Cd2HgS2Te [P3m1], (11-20) surface, 4.3 Å film
functional: PW91
remark: doubtful: it includes the strain energy of another functional's geometry
surface energy: 0.15 J m⁻²

2H-AgCoO2 [P63/mmc], Ge incorporated on the Co sublattice (GeCo), 1 in 8
functional: GGA-PBEsol
calculated max. energy gap near EF: 0.266 eV
calculated occupied-unoccupied gap: 0.000 eV

IrMoO5 [Amm2], neutral O vacancy (next to 1 Ir and 1 Mo), under +1.2% of biaxial strain in the (001) plane (on the ordered crystal's own axes), 28-atom cell, from the pure elements
functional: GGA-PBE
remark: doubtful: it includes the strain energy of another functional's geometry
formation energy: 3.19 eV

TiNbCo4 [F-43m], Au incorporated on the Co sublattice (AuCo), 1 in 16
functional: GGA-PBE
mean density of states in a window of roughly ±0.4 eV centred on EF: 1.328 states/eV per atom

Ru, thin (001)-oriented layer, about 9 Å thick, with Ni for the outermost Ru
functional: GGA-PBEsol
calculated Eg: 0.00 eV

MnP-type PdGe [Pnma]
functional: GGA-PBEsol
remark: doubtful: it includes the strain energy of another functional's geometry
ΔEf: -0.50 eV per atom

MoO2 [Fd-3m], (001) surface, 8.1 Å film
functional: r²SCAN
mean nearest-neighbor separation: 1.945 Å
slab thickness between the outermost nuclei: 7.062 Å
separation of the closest pair of atoms: 1.828 Å

Al2InGa3As4N2 [Cm]
functional: AM05
harmonic mean of the directional hole effective masses: 0.489 mₑ

In3GaSe4, isolated sheet
functional: GGA-PBEsol
cell length a: 3.920 Å
unit cell dimension b: 6.805 Å
mean nearest-neighbor separation: 2.569 Å
thickness t measured between outermost atomic centres: 5.329 Å
average bond length from Se to its 3 closest atoms: 2.596 Å

K2TaNbO6 [I4mm]
functional: SevenNet-l3i5 (machine-learned potential)
remark: doubtful: the cell and its end members may not have kept one structure
excess enthalpy over a mechanical mixture of P4mm KNbO3 and P4mm KTaO3: 2.326 meV/atom

Ga4Al3BN4As4 [P3m1], Sb substituting for As (next to 3 Al and 1 Ga), 1 in 8
functional: GGA-PBEsol
mean density of states in a window of roughly ±0.4 eV centred on EF: 0.167 states/eV per atom

TaW2Mo (010) [Cmm2], 4.5 Å film
functional: GGA-PBEsol
mean density of states in a window of roughly ±0.2 eV centred on EF: 1.024 states/eV per atom

VMoNi4 [C2/m]
functional: PET-OMat-S (machine-learned potential)
ΔEf: -0.16 eV per atom

TiSi2, thin (001)-oriented layer, about 9 Å thick, with Ta for the outermost Ti
functional: GGA-PBEsol
mean density of states in a window of roughly ±0.2 eV centred on EF: 0.692 states/eV per atom

Al2PAs [R-3m], neutral P-on-Al antisite, 52-atom cell, from the pure elements
functional: MACE-MPA-0 (machine-learned potential)
formation energy: 1.22 eV

Ag2Mg2CO [R3m], P substituting for C, under -0.8% of biaxial strain in the (0001) plane (on the ordered crystal's own axes), 1 in 4
functional: r²SCAN
mean density of states in a window of roughly ±0.4 eV centred on EF: 0.237 states/eV per atom

K4Na4SiGe3As8 [C2]
functional: PET-OMAD-S (machine-learned potential)
transverse elastic wave velocity in the polycrystal: 1.511 km/s
Debye temperature ΘD from the average sound velocity: 167.5 K

In3GaSe2S2 [P3m1]
functional: PBE+D3(BJ)
cell length a: 3.889 Å
unit-cell parameter c: 16.21 Å

GeC [P63/mmc], isolated sheet, 5 layers
functional: rev-vdW-DF2
energy of cleavage: 0.34 J m⁻²

Nb4Te3SSe4, sheet
functional: LDA
remark: doubtful: the cell and its end members may not have kept one structure
mixing energy relative to isostructural NbSSe and NbTeSe sheets: -8.323 meV/atom

Ge3Si3N8 [Pm], In incorporated on the Ge sublattice (InGe) (site 3 of 3), 1 in 6
functional: PET-MAD-S 1.6 (machine-learned potential)
substitution energy E_sub: 3.07 eV

MnP-type PtSi (010), 3.6 Å film
functional: GGA-PBE
remark: doubtful: it includes the strain energy of another functional's geometry
surface energy: 1.12 J m⁻²

LuAl3 (0001) [P63/mmc], 4.6 Å film
functional: GGA-PBEsol
surface energy: 1.33 J m⁻²

SnBi [Cmce]
functional: PBE+D3
mean density of states in a window of roughly ±0.2 eV centred on EF: 0.528 states/eV per atom